Computed values

| crystal | symmetry | system | theory | remark | result |
|---|---|---|---|---|---|
| (110) tetragonal Co2 Fe2 Pd1 surface | I4/mmm | 7.9 Å thin film | PBEsol+DMFT | - | largest long-lived d-shell local moment in the paramagnetic state 2.538 μ_B; maximum equal-time d-shell moment 2.764 μ_B |
| Sc6ZnGeN8 | P-42m | C substituting for N (next to 1 Ge and 3 Sc), 1 in 16 | HSE | - | lattice parameter a 4.819 Å; lattice parameter c 9.525 Å; mean dopant–neighbour distance over the 4 closest atoms 2.169 Å; relative change in mean atomic volume 0.979 % |
| hexagonal Al1 C2 S1 Ti4 | P-6m2 | neutral Al vacancy (VAl), 32-atom host supercell, chemical potentials taken from the elemental phases | HSE | doubtful: it includes the strain energy of another functional's geometry | formation energy 3.2 eV |
| orthorhombic Au4 Br3 F1 | Cmm2 | neutral F vacancy (VF), 32-atom host supercell, chemical potentials taken from the elemental phases | rev-vdW-DF2 | doubtful: it includes the strain energy of another functional's geometry | formation energy 2.5 eV |
| (11-20) hexagonal Au1 C2 Nb4 Si1 surface | P-6m2 | 6.3 Å thin film | GGA-PBEsol | - | calculated energy gap 0.0 eV |
| tetragonal Ca1 Cd1 Mg2 Te4 | I4/mmm | - | r²SCAN | - | bulk modulus 48 GPa |
| tetragonal Hf1 Rh1 Sc1 Zn1 | P4mm | - | r2SCAN+SOC | - | E_form -0.7 eV/atom |
| rhombohedral As1 Hf1 | R3m | Zr replacing Hf (ZrHf) (site 2 of 2), sublattice concentration 1/14 | r²SCAN | - | substitution energy E_sub -0.5 eV |
| monoclinic Mg1 Pb1 Se6 Sn4 | P2/m | neutral Sn vacancy (VSn) (site 2 of 2), 24-atom host supercell, chemical potentials taken from the elemental phases | HSE | doubtful: it includes the strain energy of another functional's geometry | formation energy 0.7 eV |
| monoclinic Hf1 Mg2 O10 Ti3 | Cm | neutral O vacancy (VO) (site 4 of 10), 48-atom host supercell, chemical potentials taken from the elemental phases | r2SCAN+D3(BJ)-ATM | doubtful: it includes the strain energy of another functional's geometry | formation energy 6.3 eV |
| Sc3Cu | Immm | - | r²SCAN | - | E_form -0.1 eV/atom |
| tetragonal Al4 Co3 Ni1 | P4/mmm | Cu replacing Co (CuCo) (site 2 of 2), sublattice concentration 1/12 | LDA | - | electronic DOS in a window of about ±0.4 eV centered on the Fermi energy 0.518 states/eV per atom; maximum atom-resolved spin moment 0.001 μ_B |